{"formula": "[TiCl2(OH)(H2O)3] (solvent: water)", "case": "octahedral, spin multiplicity 2", "xc": "B3LYP-D4/C-PCM with 12 explicit outer waters", "mean bond length from Ti to Cl [Å]": 2.486, "mean bond length from Ti to hydroxide [Å]": 1.880, "mean bond length from Ti to water [Å]": 2.139, "number of hydrogen bonds donated to the outer waters": 6, "number of hydrogen bonds accepted from the outer waters": 5}